First-principles data

- orthorhombic Pb3F5Br (space group Cmc2_1, No. 36), P = 4.5 GPa: rSCAN (remark: doubtful) mean electron mass 0.93 m_e
- trigonal ordered MgS0.625Se0.375 (space group P3m1, No. 156): GGA-PBEsol mean electron mass 0.23 m_e
- HfZr4O10 (space group I4/m): GGA-PBE mean electron mass 0.86 m_e
- cubic RbSnBr3 (rubidium tin bromide) (space group Pm-3m, No. 221), biaxially strained by +1% in the (111) plane, cell otherwise fixed: GGA-PBE mean electron mass 0.14 m_e